Calculated properties

LuScAl₂O₆ (R3, no. 146) by WC (remark: doubtful: it includes the strain energy of another functional's geometry) => LuSc₃O₆–LuAl₃O₆ mixing energy (R3 endmembers as reference) -19.96 meV/atom